| Compound | Space group | System | Method | Result |
|---|---|---|---|---|
| Ga33O47 | Pm | - | r2SCAN | atomic volume 10.9 Å3/atom |
| Y7GeW8O32 | P1 | - | r2SCAN+U | density ρ 7.43 g/cm3; signed distance to the hull of all other phases (positive above) 99 meV atom⁻¹ |
| monoclinic NbOsTa₂W₅ | C2/m, monoclinic | neutral Nb vacancy (V_Nb), Nb-rich | r2SCAN | E_form 4.10 eV |
| rhombohedral Co₃GaSc₂ | R3̄m, rhombohedral | (101̄7) facet | r2SCAN | electron work function 3.56 eV |